Computed values

compound & case & functional & shortest adsorbate-to-substrate Si–Pt bond distance [Å] & shortest adsorbate-to-substrate I–Pt bond distance [Å] & Si–H bond distance in the adsorbate [Å] & Si–I bond distance in the adsorbate [Å] \\
\hline
SiH2I adsorbed on a PtSi(011) slab (axes b < a < c), Si-terminated and precovered with 5.1 F per nm² & 1.58 nm² cell & rev-vdW-DF2 & 2.41 & 3.05 & 1.49 & 2.60 \\